DFT results

ZrCl4 adsorbed on bare Ge(111), with adatoms and rest atoms (2×2), coverage 0.60 per nm², intact by RPBE-D3//r2SCAN+rVV10 (remark: the same calculation in r2SCAN+rVV10 missed its lab check) → adsorption energy E_ads (negative = exothermic) -0.87 eV
Rh(acac)(CO)2 adsorbed on Rh(111) precovered with 3.8 CO per nm², 1.57 nm² cell, acac: acetylacetonate by RPBE//rev-vdW-DF2 (remark: the same calculation in rev-vdW-DF2 missed its lab check on clean surfaces) → E_ads (negative if bound) -0.56 eV, ΔE_ads relative to the clean surface (positive = weaker adsorption) 0.12 eV